First-principles data

Within DFT-LDA, rock-salt YSe in Fm-3m is found to have a density of states within about 0.4 eV of the Fermi level of 0.460 states/eV per atom. Y3TiO6 in R3, no. 146 was studied in DFT (PBE) (remark: doubtful), where its density of states within about 0.4 eV of the Fermi level equals 0.337 states/eV per atom. Within DFT (PBE), Y3Ti3Al2C2 in P4mm, no. 99 is found to have a density of states within about 0.4 eV of the Fermi level of 0.675 states/eV per atom. An iron-for-tungsten substitution in NbWS2Se2 in P3m1, no. 156 (1 in 4) was studied in PBE+D3(BJ), where its density of states within about 0.4 eV of the Fermi level equals 0.503 states/eV per atom, its spin polarisation near the Fermi level equals 18.76 %, its net spin moment of the cell equals 1.334 μB and its largest spin moment on one atom equals 1.532 μB. Within r2SCAN meta-GGA, a carbon-for-nitrogen substitution in Ca4In2N in I41/amd, no. 141 (1 in 4) is found to have a density of states within about 0.4 eV of the Fermi level of 0.379 states/eV per atom. Ge substituting for Si (6-fold site) in Ir2Si3 in P-3m1 (1 in 18) was studied in DFT (PBE), where its density of states within about 0.4 eV of the Fermi level equals 0.250 states/eV per atom. A free-standing 2D crystal of TaMoS4 was studied in DFT (PBE), where its density of states within about 0.4 eV of the Fermi level equals 0.430 states/eV per atom. A manganese-for-cobalt substitution (4-fold site) in FeCo2O4 in Imma, no. 74 (12.5% Mn) was studied in DFT (PBEsol), where its density of states within about 0.4 eV of the Fermi level equals 0.654 states/eV per atom, its spin polarisation near the Fermi level equals -74.38 %, its net spin moment of the cell equals 18 μB and its largest spin moment on one atom equals 3.529 μB. Cr3Co3Ir2 in P-6m2 was studied in r2SCAN meta-GGA (remark: doubtful: the average over energy may be far from the value at the Fermi level itself, and can even change the other way), where its density of states within about 0.4 eV of the Fermi level equals 1.101 states/eV per atom. A neutral S vacancy in NbS2 in P63/mmc (24-atom cell) was studied in GFN1-xTB (tight binding), where its density of states within about 0.4 eV of the Fermi level equals 0.944 states/eV per atom. A neutral boron vacancy defect (site 1 of 3) in FeAl2B6 in C2/m, no. 12 (27-atom cell) was studied in optB88-vdW, where its density of states within about 0.4 eV of the Fermi level equals 0.310 states/eV per atom, its spin polarisation near the Fermi level equals -7.46 %, its net spin moment of the cell equals 4.845 μB and its largest spin moment on one atom equals 1.679 μB. Within r2SCAN meta-GGA, InGaSe2 in P4/mmm, no. 123 is found to have a density of states within about 0.4 eV of the Fermi level of 0.357 states/eV per atom. Within DFT (PBEsol), a silicon-for-aluminum substitution (site 1 of 3) in Ti2Al5 in R-3m, no. 166 (5% Si) is found to have a density of states within about 0.4 eV of the Fermi level of 0.648 states/eV per atom. A neutral barium vacancy defect in BaCuP in P63/mmc, no. 194 (24-atom cell) was studied in DFT-LDA (remark: doubtful: the average over energy may be far from the value at the Fermi level itself, and can even change the other way), where its density of states within about 0.4 eV of the Fermi level equals 0.276 states/eV per atom. Within DFT (PBEsol), a neutral Ti-on-Ta antisite (15-fold site) in Ti3Ta2Si3 in Ama2 (32-atom cell) is found to have a density of states within about 0.4 eV of the Fermi level of 0.747 states/eV per atom. Zr3CP in R3c, no. 161 was studied in DFT (PBE), where its density of states within about 0.4 eV of the Fermi level equals 0.612 states/eV per atom. Within DFT (PBEsol), Ga substituting for Li in Li2Sn5 in P4/mbm (1 in 8) (remark: doubtful) is found to have a density of states within about 0.4 eV of the Fermi level of 0.383 states/eV per atom. Neutral antisite hafnium on the zirconium sublattice (site 3 of 3) in Hf2Zr3MoN6 in Pm, no. 6 (24-atom cell) was studied in DFT (PBEsol), where its density of states within about 0.4 eV of the Fermi level equals 0.374 states/eV per atom. Within r2SCAN+rVV10, a neutral platinum vacancy defect (site 3 of 3) in TaPt3SSe7 in P3m1, no. 156 (36-atom cell) is found to have a density of states within about 0.4 eV of the Fermi level of 0.450 states/eV per atom. Al substituting for Ni in B20 NiSi in P213 (6.25% Al) was studied in r2SCAN meta-GGA, where its density of states within about 0.4 eV of the Fermi level equals 0.387 states/eV per atom. Within DFT (PBE), a zirconium-for-hafnium substitution (next to 6 N) in TiHfCN in R3m, no. 160 (12.5% Zr) is found to have a density of states within about 0.4 eV of the Fermi level of 0.276 states/eV per atom. Within TPSS, SrPt2 in Fd-3m is found to have a density of states within about 0.4 eV of the Fermi level of 0.570 states/eV per atom. L10 NiCu was studied in r2SCAN meta-GGA (remark: doubtful), where its density of states within about 0.4 eV of the Fermi level equals 1.051 states/eV per atom. A neutral N vacancy (next to 2 Hf, 3 Ti and 1 Zr) in HfZrTi2N4 in C2/m (32-atom cell) was studied in DFT (PBEsol), where its density of states within about 0.4 eV of the Fermi level equals 0.390 states/eV per atom. Ta3WO8 in C2/m, no. 12 was studied in rSCAN, where its density of states within about 0.4 eV of the Fermi level equals 0.386 states/eV per atom. Within DFT (PBE), a neutral niobium vacancy defect (site 2 of 2) in HfTa2Nb2C5 in Cm, no. 8 (30-atom cell) is found to have a density of states within about 0.4 eV of the Fermi level of 0.273 states/eV per atom. Within DFT (PBE), a neutral nitrogen vacancy defect in HfZrN2 in I41/amd, no. 141 (32-atom cell) is found to have a density of states within about 0.4 eV of the Fermi level of 0.310 states/eV per atom. Zr2Ti3N5 in R-3m was studied in DFT (PBE), where its density of states within about 0.4 eV of the Fermi level equals 0.398 states/eV per atom. A zirconium-for-scandium substitution in ScNb3Re2 in Cm, no. 8 (1 in 6) was studied in r2SCAN meta-GGA, where its density of states within about 0.4 eV of the Fermi level equals 0.513 states/eV per atom. Within DFT (PBEsol), a substitutional iron dopant in gamma-Ni (1 in 27) is found to have a density of states within about 0.4 eV of the Fermi level of 1.386 states/eV per atom, a spin polarisation near the Fermi level of -64.31 % and a largest spin moment on one atom of 2.737 μB. Ni3Cu3Sb2 in P-4m2 was studied in AM05, where its density of states within about 0.4 eV of the Fermi level equals 0.535 states/eV per atom. Within DFT (PBE), a vanadium-for-tungsten substitution in α-WSi2 (1 in 9) is found to have a density of states within about 0.4 eV of the Fermi level of 0.176 states/eV per atom.